{"compound": "CuHg2AlSe4", "space_group": "I-4", "system": "(103) surface plane", "method": "r2SCAN+rVV10", "surface energy σ [J/m^2]": 0.51}
{"compound": "InNb3O9", "space_group": "Pc", "system": "(130) surface plane", "method": "r2SCAN+rVV10", "surface energy σ [J/m^2]": 1.11}
{"compound": "AgPN2", "space_group": "I-42d", "system": "(112) surface plane", "method": "r2SCAN+rVV10", "surface energy σ [J/m^2]": 1.97}
{"compound": "rubidium pentafluoroaluminate", "space_group": "P4/mmm", "system": "(111) surface plane", "method": "r2SCAN+rVV10", "surface energy σ [J/m^2]": 0.43}
{"compound": "Tb2PtAl6Si4", "space_group": "R-3m", "system": "(10-14) surface", "method": "DFT (r2SCAN)", "surface energy σ [J/m^2]": 1.18}
{"compound": "antimony selenobromide", "space_group": "Pnma", "system": "(101) surface plane", "method": "r2SCAN+rVV10", "surface energy σ [J/m^2]": 0.20}
{"compound": "Sc5MgIn2", "space_group": "Amm2", "system": "(102) surface plane", "method": "DFT (r2SCAN)", "surface energy σ [J/m^2]": 1.30}
{"compound": "W3MoS8", "space_group": "P-6m2", "system": "(0001) surface", "method": "r2SCAN+rVV10", "surface energy σ [J/m^2]": 0.20}
{"compound": "Nd4Cu2O7", "space_group": "C2/m", "system": "(001) surface plane", "method": "r2SCAN+U", "surface energy σ [J/m^2]": 0.95}
{"compound": "Zr4NiCu", "space_group": "I422", "system": "(101) surface plane, treated as non-magnetic", "method": "DFT (r2SCAN)", "surface energy σ [J/m^2]": 1.81}
{"compound": "NiVTe2", "space_group": "Pmna", "system": "(010) surface", "method": "DFT (r2SCAN)", "surface energy σ [J/m^2]": 0.05}
{"compound": "MgBeS2", "space_group": "I-42d", "system": "(103) surface plane", "method": "DFT (r2SCAN)", "surface energy σ [J/m^2]": 0.75}
{"compound": "K3TbF6", "space_group": "P21/c", "system": "(10-2) surface plane", "method": "DFT (r2SCAN)", "surface energy σ [J/m^2]": 0.33}
{"compound": "Mn3Co4Ge6", "space_group": "Cmm2", "system": "(110) surface plane", "method": "DFT (r2SCAN)", "surface energy σ [J/m^2]": 1.28}
{"compound": "Zr2FeNi6", "space_group": "C2/m", "system": "(26-1) surface", "method": "DFT (r2SCAN)", "surface energy σ [J/m^2]": 2.40}
{"compound": "Zr3Al3N", "space_group": "Fd-3m", "system": "(111) surface plane", "method": "DFT (r2SCAN)", "surface energy σ [J/m^2]": 1.70}
{"compound": "SrIn2", "space_group": "P63/mmc", "system": "(20-23) surface plane", "method": "r2SCAN+rVV10", "surface energy σ [J/m^2]": 0.91}
{"compound": "NaTlS3", "space_group": "Cmc21", "system": "(100) surface plane", "method": "r2SCAN+rVV10", "surface energy σ [J/m^2]": 0.22}
{"compound": "CuSi2P3", "space_group": "Cc", "system": "(11-1) surface plane", "method": "r2SCAN+rVV10", "remark": "may be polar", "surface energy σ [J/m^2]": 1.19}
{"compound": "Na5AsS4Br2", "space_group": "Amm2", "system": "(010) surface", "method": "r2SCAN+rVV10", "surface energy σ [J/m^2]": 0.37}
{"compound": "Y4TeS2", "space_group": "R-3m", "system": "(10-14) surface", "method": "r2SCAN+rVV10", "surface energy σ [J/m^2]": 1.01}
{"compound": "CdZnSn2As4", "space_group": "I-4", "system": "(001) surface", "method": "r2SCAN+rVV10", "surface energy σ [J/m^2]": 0.81}
{"compound": "Tm3Au3Sb4", "space_group": "I-43d", "system": "(310) surface", "method": "DFT (r2SCAN)", "remark": "may be polar", "surface energy σ [J/m^2]": 0.92}
{"compound": "K2TeS2", "space_group": "Cmc21", "system": "(110) surface", "method": "r2SCAN+rVV10", "surface energy σ [J/m^2]": 0.33}
{"compound": "In3GaO6", "space_group": "R-3", "system": "(21-34) surface plane", "method": "DFT (r2SCAN)", "surface energy σ [J/m^2]": 1.31}
{"compound": "tetragonal barium molybdate", "system": "(101) surface plane", "method": "DFT (r2SCAN)", "surface energy σ [J/m^2]": 0.54}
{"compound": "PrRhIn4", "space_group": "Cmcm", "system": "(100) surface plane", "method": "r2SCAN+rVV10", "surface energy σ [J/m^2]": 1.23}
{"compound": "MgCu2-type HfMo2", "system": "(311) surface plane", "method": "DFT (r2SCAN)", "surface energy σ [J/m^2]": 2.84}
{"compound": "wurtzite-derived Mg2PN3", "system": "(010) surface plane", "method": "DFT (r2SCAN)", "surface energy σ [J/m^2]": 1.64}
{"compound": "CaBeO2", "space_group": "P212121", "system": "(210) surface plane", "method": "DFT (r2SCAN)", "surface energy σ [J/m^2]": 0.96}
{"compound": "LiPrTe", "space_group": "P4/nmm", "system": "(001) surface plane", "method": "DFT (r2SCAN)", "surface energy σ [J/m^2]": 0.33}
{"compound": "Ti5Te4", "space_group": "I4/m", "system": "(310) surface plane", "method": "r2SCAN+rVV10", "surface energy σ [J/m^2]": 0.62}